DFT results

Crystal & Space group & Functional & Net moment [μB/atom] \\
\hline
Br4CsV & P4/mbm & r²SCAN+U+rVV10 & 0.00 \\
Ca2N2Pd & Immm & HSEsol & 0.00 \\
Ti7N3 & R-3m & r2SCAN meta-GGA & 0.00 \\
LiBi4CoO8 & P-1 & r²SCAN+U & 0.00 \\
Cu2K8Mo3O16 & P1 & r2SCAN meta-GGA & 0.00 \\
BaCu2Mn2Sb3 & P4mm & r2SCAN meta-GGA & 0.00 \\
AuO2Sc & R-3m & HSE06 hybrid DFT & 0.00 \\
KBBF & R-3c & r2SCAN meta-GGA & 0.00 \\